Calculated properties

- In₂FeS₄ (I-4, #82): HSE06 hybrid DFT E_f -0.72 eV per atom
- ordered Cd₀.₆₂₅Zn₀.₃₇₅Se₀.₇₅Te₀.₂₅ (R3m, #160): PET-MAD-S 1.6 (machine-learned potential) E_f -0.70 eV per atom
- BaAsO₃ (Fm-3m, #225): LAK (remark: doubtful: it includes the strain energy of another functional's geometry) E_f -2.03 eV per atom
- ZnCN2 (P63/mmc): HSE06 hybrid DFT E_f -0.01 eV per atom